{"compound": "α-antimony telluride", "system": "Hf_Sb, in the growth that favours it most, with chemical potentials relative to the elements of -2.5 eV for Hf and 0 eV for Sb", "method": "r2SCAN+rVV10 with HSE06 band edges + a hydrogenic model with r2SCAN's band mass", "remark": "an unsure finite-size correction; not checked against measurements", "defect formation energy of the 0 charge state for EF at the valence band edge [eV]": 0.74}